Computed values

When the (100) surface of HgP<sub>2</sub> (space group Pna2<sub>1</sub>, No. 33) (d<sub>slab</sub> = 4.9 Å) is calculated with HSE06, the theoretical smallest direct gap is 2.097 eV.